Computed values

Compound	Symmetry	System	Theory	Remark	Result
Se5S	#1	-	DFT (LDA)	-	hole mass (harmonic mean over directions) 0.192 m_e
ZrPtS2Se2	-	sheet, uniaxial strain of +1.5% in the sheet plane, transverse to the shortest primitive vector	DFT-PBE	-	hole mass (harmonic mean over directions) 0.357 m_e; energy relative to the unstrained cell 1.339 meV/atom; uniaxial stress, positive in tension 0.798 N/m
CaCd2P2	#164	at 6 gigapascals	DFT-r2SCAN	-	hole mass (harmonic mean over directions) 0.218 m_e
Mn2STe	#6	-	r²SCAN+rVV10	-	hole mass (harmonic mean over directions) 0.892 m_e; largest spin moment on one atom 4.081 μB
Si2GeO6	C2	+1% uniaxial strain along [010], other dimensions held	optB88-vdW	doubtful	hole mass (harmonic mean over directions) 3.572 m_e
Zn5SSe2Te2	#44	-2.4% axial strain along [100] at fixed cross-section	DFT-r2SCAN	-	hole mass (harmonic mean over directions) 0.281 m_e; energy relative to the unstrained cell 5.070 meV/atom; uniaxial stress, positive in tension -2.723 GPa
Zr3HfO8	P-4m2	-2% biaxial strain in the (001) plane	DFT-PBE	-	hole mass (harmonic mean over directions) 1.139 m_e
SrAl2ZrO6	#121	-	DFT (LDA)	-	hole mass (harmonic mean over directions) 0.982 m_e
Hf2TiSiO8	#119	sheared by +3.6% between the [110] and [001] axes	DFT-PBEsol	doubtful	hole mass (harmonic mean over directions) 5.027 m_e
HfTiSi4N8	#6	-	DFT-PBEsol	-	hole mass (harmonic mean over directions) 1.285 m_e
chalcopyrite AgGaSe2	-	-	DFT (LDA)	doubtful: the gap is so narrow that the bands may be inverted	hole mass (harmonic mean over directions) 0.096 m_e
HfVO4	#8	-	PBEsol+U	doubtful	hole mass (harmonic mean over directions) 6.830 m_e
LiSbTe2	Fd-3m	-	SCAN	-	hole mass (harmonic mean over directions) 0.406 m_e
As6SSe4Te4	-	sheet	DFT (LDA)	-	hole mass (harmonic mean over directions) 0.429 m_e
Ca2SO	#123	-	DFT-r2SCAN	-	hole mass (harmonic mean over directions) 0.798 m_e
Ti2SiO6	#5	uniaxial strain ε = -2% along [001]	DFT-PBE	doubtful	hole mass (harmonic mean over directions) 2.051 m_e